First-principles data

PET-MAD-S 1.6 (machine-learned potential) run on triclinic CuAg8 (P-1, #2) finished: ΔH_f = 0.04 eV atom⁻¹
DFT-r2SCAN run on Sc2CoGa (Fm-3m) (remark: not the ground state; doubtful: it includes the strain energy of another functional's geometry) finished: ΔH_f = -0.51 eV atom⁻¹